First-principles data

| compound | system | functional | remark | result |
|---|---|---|---|---|
| a shorted capacitor of polar (Pca21) Hf0.5Zr0.5O2 (111) between Rh(111) electrodes | 6 cation planes thick, ordered alloy, fcc Rh strained to fit the film, abrupt single-domain model, polarization counted from cubic fluorite, with 1/2 F added for each outermost cation at its top interface, polarized away from the top interface | r2SCAN+rVV10 | not checked against measurements | zero-field surface-normal polarization of the local structure at mid-thickness (cubic fluorite taken as P = 0) 32.1 μC/cm2; D (mid-film) 32.4 μC/cm2; mid-film ε_⊥ (vs. bulk clamped to the film's in-plane lattice) -0.1 %; average out-of-plane polar displacement of cations relative to anions in the bulk 0.17 Å |
| orthorhombic (Pca2_1) Hf0.5Zr0.5O2(001) ferroelectric capacitor with Ti-terminated TiN(111) electrodes at zero bias | 8 cation planes thick, ordered alloy, rock-salt TiN strained to fit the film, abrupt single-domain model, polarization counted from cubic fluorite, with V in place of all the outermost cations and 1/2 O added for each outermost cation at its top interface, polarized toward the top interface | r2SCAN+rVV10 | not checked against measurements | zero-field surface-normal polarization of the local structure at mid-thickness (cubic fluorite taken as P = 0) 62.6 μC/cm2; mid-film ε_⊥ (vs. bulk clamped to the film's in-plane lattice) -0.3 %; average out-of-plane polar displacement of cations relative to anions in the bulk 0.29 Å |
| shorted capacitor with a tetragonal BaTiO3 (001) ferroelectric layer (P4mm) on SrRuO3(001) with SrO termination and under Al(001) | 17 cation planes thick, ending in TiO2, cubic perovskite SrRuO3 and fcc Al strained to fit the film, abrupt single-domain model, polarized away from the top interface, reached by spontaneous reversal from the opposite polarity | r2SCAN+rVV10 | not checked against measurements; an electrode reconstructed; carriers spilled into the film in r2SCAN+rVV10, so barriers and fields reflect a pinned band edge, not the interface | out-of-plane polarisation P_⊥ (film-centre structure, zero field) 37.2 μC/cm2; D (mid-film) 37.9 μC/cm2 |
| (001)-oriented polar orthorhombic HfO2 (space group Pca2_1) between short-circuited (110)-oriented chromium electrodes | 8 cation planes thick, bcc Cr strained to fit the film, abrupt single-domain model, polarization counted from cubic fluorite | r2SCAN+rVV10 | not checked against measurements; the electrode is strained by up to 5.4% | zero-field surface-normal polarization of the local structure at mid-thickness (cubic fluorite taken as P = 0) 55.7 μC/cm2; mid-film ε_⊥ (vs. bulk clamped to the film's in-plane lattice) -0.1 % |
| metal-ferroelectric-metal stack of (001)-oriented P4mm PbTiO3 and Au(001) electrodes at zero bias | 16 cation planes thick, ending in TiO2 below and PbO above, fcc Au strained to fit the film, abrupt single-domain model, polarized toward the top interface, reached by spontaneous reversal from the opposite polarity | r2SCAN+rVV10 | not checked against measurements; the electrode is strained by up to 5.7% | out-of-plane polarisation P_⊥ (film-centre structure, zero field) 76.1 μC/cm2; D (mid-film) 74.7 μC/cm2; mid-film ε_⊥ (vs. bulk clamped to the film's in-plane lattice) -2.2 % |
| (001)-oriented polar orthorhombic Hf0.5Zr0.5O2 (space group Pca2_1) between short-circuited (110)-oriented tungsten electrodes | 8 cation planes thick, ordered alloy, bcc W strained to fit the film, abrupt single-domain model, polarization counted from cubic fluorite, with Mg in place of all the outermost cations and 1 O removed for each outermost cation at its top interface, polarized away from the top interface | r2SCAN+rVV10 | not checked against measurements; the film became distorted at an interface | zero-field surface-normal polarization of the local structure at mid-thickness (cubic fluorite taken as P = 0) 49.5 μC/cm2; D (mid-film) 47.5 μC/cm2; mid-film ε_⊥ (vs. bulk clamped to the film's in-plane lattice) 0.0 %; average out-of-plane polar displacement of cations relative to anions in the bulk 0.29 Å |
| Ir(111)/Pca2_1-Hf0.5Zr0.5O2(111)/Ir(111) junction in short circuit | 6 cation planes thick, ordered alloy, fcc Ir strained to fit the film, abrupt single-domain model, polarization counted from cubic fluorite, with 1 O added for each outermost cation at its top interface, polarized away from the top interface | r2SCAN+rVV10 | not checked against measurements | zero-field surface-normal polarization of the local structure at mid-thickness (cubic fluorite taken as P = 0) 19.6 μC/cm2; D (mid-film) 16.6 μC/cm2; mid-film ε_⊥ (vs. bulk clamped to the film's in-plane lattice) 0.3 %; average out-of-plane polar displacement of cations relative to anions in the bulk 0.17 Å |
| a shorted capacitor of wurtzite Al0.67Sc0.33N (0001) between Pt(111) electrodes | 8 cation planes thick, ordered alloy with zigzag chains of the rarer cation, fcc Pt strained to fit the film, single domain, with In in place of all the outermost cations at its top interface, polarized away from the top interface | r2SCAN+rVV10 | not checked against measurements; an interface reacted | polarisation perpendicular to the film for its central atomic structure at E = 0, relative to the h-BN-like layered phase 103.2 μC/cm2; D (mid-film) 101.9 μC/cm2; mid-film ε_⊥ (vs. bulk clamped to the film's in-plane lattice) -0.3 % |